vacant O site in amorphous In–Ga–Zn oxide (In:Ga:Zn = 5:1:3), realization no. 4 of the 168-atom cell by HISS + transition-state theory with r²SCAN prefactors (remark: a learned potential made the glass; not checked against measurements; the highest saddle's energy is only estimated; corrected for the glass's own relaxation) => log10 of the defect's diffusivity in cm²/s (charge +2, at 100 °C) -26.1, log10 of the defect's diffusivity in cm²/s (charge +2, at 200 °C) -20.9, log10 of the defect's diffusivity in cm²/s (charge +2, at 300 °C) -17.4, log10 of the defect's diffusivity in cm²/s (charge +2, at 400 °C) -15.0